First-principles data

Within r2SCAN + Landauer transport, the junction between (0001)-oriented hcp Os and (111)-oriented fcc Cu (sequence from the lowest layer up, 13:16 near-coincidence of surface cells, strains within 1.2%, 14° rotation between one crystal's close-packed rows and the next's) (remark: this method missed its lab check; an idealized interface) is found to have an area-normalized resistance of 1.41 fΩ m², a mean electron reflectivity seen from the lower Os of 68.2 %, an average reflection probability R for electrons incident from the upper Cu side of 59.4 % and a Landauer G/A of 0.4530 ×10¹⁵ S/m².